Simulation summary

formula; case; method; remark; nuclear quadrupole coupling constant C_Q of ¹⁷O [MHz]
reduced-density amorphous InGaZnO4 (ρ = 4.75 g cm⁻³); O atom (bonded to 1 In and 2 Ga at 1.84 to 2.09 Å), defect-free, quenched sample 7; HSE06 on r2SCAN geometries; "such values missed their lab check; a learned potential made the glass"; 4.54